r2SCAN meta-GGA gives Ca4YAg5 (P4/mmm) a permittivity at 633 nm (ε1) of -6.9 and a permittivity at 633 nm (ε2) of 8.4. r2SCAN meta-GGA predicts that Ca$_4$Au$_3$Sn (Pmm2, #25) has a permittivity at 633 nm (ε1) of -2.9 and a permittivity at 633 nm (ε2) of 12.